First-principles data

| compound | space group | functional | result |
|---|---|---|---|
| monoclinic CsRb3Cd2Pb2 | Pm | r²SCAN | per-atom electron population of the occupied Pb(6s) states 1.8; barycentre of the filled part of the Pb 6s band referenced to the valence band edge Ev -7.93 eV; per-atom electron population of the occupied Pb(6p) states 3.9; barycentre of the filled part of the Pb 6p band referenced to the valence band edge Ev -0.93 eV |
| rhombohedral K3Mn2Br8 | R-3m | r2SCAN+U+rVV10 | transport spin polarization Pt 100 % |
| monoclinic KNaLaCl5 | C2/c | r2SCAN+rVV10 shifted to the HSE06 gap | long-wavelength index of refraction 1.61; high-frequency relative permittivity 2.59; real part of the complex refractive index at 589 nm 1.63; birefringence in the long-wavelength limit 0.028; birefringence at a wavelength of 589 nm 0.030; Abbe number 42 |
| tetragonal Ba2RuIrGe2 | P-4m2 | r2SCAN+rVV10 | intensity reflection coefficient at 450 nm 40 %; intensity reflection coefficient at 550 nm 36 %; intensity reflection coefficient at 633 nm 37 %; intensity reflection coefficient at 650 nm 39 % |
| Y6PdSe5 | C2/m | r²SCAN | cell volume per atom 24.2 Å^3/atom |
| triclinic CoH4C6O3 | P-1 | r2SCAN+rVV10 shifted to the HSE06 gap | n(589 nm) nearly ⊥ bc 1.85; n(589 nm) at 36° from the b axis 1.87; principal refractive index at 589 nm (axis inclined 34° to c) 1.94 |
| cubic Rh2ZrAl | Fm-3m | r²SCAN | mean Bader effective charge QB of Rh -1.59 e; mean Bader effective charge QB of Zr 1.71 e; mean Bader effective charge QB of Al 1.48 e |
| cubic ZrRu3C | Pm-3m | r²SCAN | bare Drude plasma energy 4.19 eV; energy of the lowest-lying plasmon 12.00 eV; percentage of solar radiation absorbed by an opaque slab 49 %; T_lum (film thickness 10 nm) 19 %; mean interband ε″ (800–2500 nm) 19 |
| La2Pt2Bi | P4/mbm | r2SCAN+rVV10 | g(EF) 0.51 per eV per atom |
| trigonal LiRaFeF6 | P312 | r2SCAN+U | E_above_hull 26 meV per atom; theoretical density 4.83 g/cm3; SOC-corrected formation energy -3.273 eV atom⁻¹ |
| Sc5Mo2 | I4/mmm | r²SCAN | average Bader volume of Sc 19.7 Å^3; average Bader volume of Mo 24.1 Å^3 |
| monoclinic ZrPtZn11 | C2/m | r²SCAN | single-crystal elastic constant C46 3.6 GPa |